{"compound": "HfTaPt10", "space_group": "C2/m, no. 12", "method": "r²SCAN+rVV10", "remark": "doubtful: it includes the strain energy of another functional's geometry", "energy of mixing from TaPt5 and HfPt5 in the Cmmm structure [meV/atom]": -0.103}